With PBEsol, we obtain for trigonal Hf7W6O30 in P3, #143 a DOS within ~0.4 eV of EF of 0.188 states/eV per atom, an arithmetic mean of the Voigt and Reuss shear moduli of 64.83 GPa, an E_Hill of 162.3 GPa, a stiffness matrix element C11 of 187.8 GPa, a stiffness matrix element C12 of 86.41 GPa and a stiffness matrix element C13 of 60.52 GPa. Calculations on tetragonal K2TaSBr5 in I4mm, #107 with PBEsol (remark: doubtful) yield a hole effective mass (harmonic mean over directions) of 1.119 m₀. Calculations on triclinic C14H10B2Cl4O4 in P-1, #2 with vdW-DF3-opt2 (remark: doubtful) yield a hole effective mass (harmonic mean over directions) of 3.381 m₀. Calculations on hexagonal FeGa2Al6 in P-62m, #189 with r2SCAN yield a polycrystalline shear wave velocity of 3.219 km s⁻¹ and a Debye temperature from elastic constants of 429.5 K. With rSCAN, we obtain for tetragonal FePbGe in P4/mbm, #127 a magnetization M of 0.84 Bohr magnetons per atom. With r2SCAN+D3(BJ)-ATM, we obtain for monoclinic Mg4Se2I3Br in Cm, #8 a mean atomic volume of 27.5 Å³/atom. With PBEsol+SOC, we obtain for tetragonal UPb3 in P4/mmm, #123 a magnetization M of 0.00 Bohr magnetons per atom. Calculations on cubic ErAuZn4 in F-43m, #216 with r2SCAN yield a ΔEf of -0.33 eV atom⁻¹. With r2SCAN+D3(BJ), we obtain for monoclinic Cs4Rb4ZnHgBi4 in C2/m, #12 (P = 0.5 GPa) (remark: doubtful) a hole effective mass (harmonic mean over directions) of 1.147 m₀. Calculations on trigonal NiAuAl4 in P3m1, #156 with EAM (force field) (remark: doubtful: it relaxed to a cell whose proportions differ from the given one's by over 8%; without LO-TO splitting) yield a top zone-centre optical mode of 284 cm-1. Calculations on orthorhombic VMnIrRh in Pmmm, #47 (biaxially strained by +3% in the (001) plane) with v2-sregTM (remark: doubtful) yield a DOS within ~0.2 eV of EF of 0.867 states/eV per atom, a mean carrier speed at the Fermi energy of 3.908 10⁵ m/s, a spin polarisation in the vicinity of the Fermi level of -33.48 % and a maximum site-projected spin moment of 2.520 μ_B. Calculations on monoclinic Ru3Ir3Co in Cm, #8 (120° spin-spiral state) with LDA yield a calculated bandgap energy of 0.00 eV. Calculations on tetragonal TaRuCoGa in P-42m, #111 with HSE03 yield a magnetization M of 0.26 Bohr magnetons per atom. With HSE06, we obtain for cubic Cr4AgZnSe8 in F-43m, #216 a ΔEf of -0.77 eV atom⁻¹. With PET-OMat-S (machine-learned potential), we obtain for trigonal Ga3AlPAs3 in P3m1, #156 an arithmetic mean of the Voigt and Reuss shear moduli of 40.55 GPa, an E_Hill of 100.6 GPa, a stiffness matrix element C11 of 123.3 GPa, a stiffness matrix element C12 of 42.76 GPa, a stiffness matrix element C13 of 26.62 GPa and a stiffness matrix element C33 of 143.9 GPa. Calculations on Nb4Au3 in P6/mmm with SOGGA yield a mean atomic volume of 17.2 Å³/atom. Calculations on rhombohedral ZnGeSb2 in R3m, #160 with rSCAN yield a DOS within ~0.2 eV of EF of 0.185 states/eV per atom and a mean carrier speed at the Fermi energy of 5.025 10⁵ m/s. With r2SCAN, we obtain for monoclinic bismuth niobate in C2/c, #15 a strong-absorption onset (α = 10 μm⁻¹) of 3.170 eV, an optical reflectivity at a wavelength of 589 nm of 20.62 %, an index of refraction n for 589 nm light of 2.663, an extinction coefficient κ (λ = 589 nm) of 0.000, an index of refraction n for 193 nm light of 2.482 and an extinction coefficient κ (λ = 193 nm) of 1.510. With r2SCAN, we obtain for tetragonal Mg2PdH4 in I4/mmm, #139 a density ρ of 4.172 g cm⁻³, an average nearest-neighbour interatomic distance of 1.826 Å, a unit-cell edge length a of 3.124 Å, a unit cell dimension c of 12.98 Å and an average nearest-neighbor distance at the 8-coordinate Mg site of 2.112 Å. Calculations on orthorhombic Ba2HgSbBi in Cmc2_1, #36 (biaxially strained by -0.75% in the (001) plane) with PBEsol yield an energy difference ΔE with respect to the unstrained lattice of 0.745 meV per atom and an avg. in-plane stress (+ = tension) of -0.407 GPa. With PBEsol, we obtain for tetragonal Cs4RbLiO2Se in P4/mmm, #123 a ΔEf of -1.17 eV atom⁻¹. With optB88-vdW, we obtain for rhombohedral RbAgF6 in R-3m, #166 a ΔEf of -1.49 eV atom⁻¹. Calculations on cubic Ta15Ru in Pm-3m, #221 (P = 5 GPa) with r2SCAN yield a mean atomic volume of 17.4 Å³/atom. With vdW-DF2, we obtain for tetragonal ZrGaCd2 in I4/mmm, #139 a DOS within ~0.2 eV of EF of 0.878 states/eV per atom and a mean carrier speed at the Fermi energy of 3.912 10⁵ m/s.